| crystal | symmetry | case | functional | remark | result |
|---|---|---|---|---|---|
| amorphous In-Ga-Zn oxide (In:Ga:Zn = 3:1:1) | - | O atom (bonded to 2 Ga and 1 Zn; 3.47 Å from the defect) at an O vacancy holding two H (charge 0; as two H on metals; the missing O was bonded to 1 In and 3 Zn; nearest metals Zn at 1.9 Å, Zn at 2.1 Å, In at 2.1 Å, Zn at 2.8 Å and Zn at 3.3 Å) | r²SCAN | not checked against measurements; a learned potential made the glass; with the core hole its sign may differ | initial-state O 1s binding-energy shift (relative to its element's mean in the defect-free film) -0.31 eV; initial-state O 1s binding-energy shift (relative to the same atom without the defect) -0.09 eV |
| SiH₃SiH₂ on Mo(110) with 10.7 preadsorbed Si atoms per nm² | - | simulation cell of 1.12 nm² in the surface plane | rev-vdW-DF2 | - | shortest bond from adsorbate Si to surface Si 2.35 Å; longest Si-H bond length within the adsorbate 1.50 Å; Si-Si bond length within the adsorbate 2.35 Å |
| a 3-atom Au cluster on bare MgO(100) | - | unreacted with the surface | GGA-PBEsol | the same calculation in r2SCAN+rVV10 missed its lab check; the flat form isn't level | energy of the heaped or upright form less the flat-lying form -0.32 eV |
| CsCu4S3 | P4/mmm | r2SCAN structure | r2SCAN+SOC | - | mean Fermi velocity 2.45 ×10⁵ m/s |
| In-Ga-Zn oxide (amorphous, 2:1:3 metal atomic ratio) | - | O atom (bonded to 2 In and 1 Zn at 1.89 to 2.12 Å), sample 1, generated by quenching, no defect introduced | r²SCAN | such values missed their lab check; a learned potential made the glass | quadrupole coupling C_Q of ¹⁷O 3.84 MHz; field-gradient asymmetry η 0.82 |
| c-In₂O₃ | - | copper atom occupying an indium lattice site, charge state 0, S = 1, In site with 6 O neighbors at 2.18 Å on average, approximate S₆ symmetry | r2SCAN on HSE06 geometries | - | net spin on all the Cu atoms 0.96 electrons; net spin on all the In atoms 0.00 electrons; net spin on all the O atoms 1.04 electrons |
| elementary step cyclo[CH(CH₃)CH₂CH₂CH₂CH₂]* → cyclo[C(CH₃)CH₂CH₂CH₂CH₂]* + H* on the Al/Sc-terminated Al₃Sc(111) surface | - | - | harmonic transition-state theory on rev-vdW-DF2 | this method missed its lab check on barriers | log10 of the forward rate constant in s⁻¹ (200 °C) 1.6; log10 of the forward rate constant in s⁻¹ (300 °C) 3.4; log10 of the forward rate constant in s⁻¹ (400 °C) 4.6; log10 of the backward rate constant in s⁻¹ (300 °C, per site at unit coverages) 6.8; log10 of the reaction probability per collision from the gas (300 °C) -8.4 |
| α-cristobalite SiO2(101) with 4.9 single silanols per nm² | - | Cl atom (bonded to Sn; 4.5 Å above the adsorbate-free surface's top heavy atom) of intact adsorbed SnCl4, coverage 0.61 per nm² | r2SCAN ΔSCF on r2SCAN+rVV10 geometries | its lab check passed, but had no case like this | core-level Cl 2p3/2 binding energy (from the vacuum level of the adsorbate-free surface, calibrated to one measured line) 204.71 eV |
| Si-Cl bond breaking in SiH₃-Cl (etchant: HF, solvent: water) | - | 3 extra explicit H2O, [etchant] = 1 M, associative pathway | PBE0-D3(BJ)/SMD//B3LYP-D4 | this method missed its lab check; no saddle was found, so a constrained structure stands in for it | Gibbs energy of the second transition state relative to the separated reactants (Si-Cl breaks, 25 °C) 43.5 kJ/mol |
| monoclinic HfO₂ | P2₁/c, no. 14 | cobalt interstitial, charge +3, spin 1, about Ci symmetry, nucleus: Hf with 7 O at 2.03 to 2.24 Å, 3.0 Å from the atom with the most spin, mean of 2 alike | PBEsol on HSE06 geometries | another electronic state than HSE06's | net spin on the atom (in its Voronoi cell) 0.003 electrons |
| hcp Ru | - | magnesium on a lattice site | r²SCAN | the same calculation in PBEsol missed its lab check | lowest principal value of the elastic dipole (positive if it expands the crystal) 3.6 eV; middle principal value of the elastic dipole (positive if it expands the crystal) 3.6 eV; highest principal value of the elastic dipole (positive if it expands the crystal) 8.3 eV |
| InGaZnO₄ in the amorphous state | - | O atom (bonded to 1 In and 2 Ga; 3.32 Å from the defect) at an O vacancy (charge +2; the missing O was bonded to 2 In and 1 Zn; nearest metals In at 1.9 Å, In at 2.3 Å, Zn at 2.4 Å, Ga at 3.4 Å and Ga at 3.5 Å) | r²SCAN | such values missed their lab check; a learned potential made the glass; includes a lasting rearrangement of the glass | quadrupole coupling C_Q of ¹⁷O 5.33 MHz; field-gradient asymmetry η 0.14 |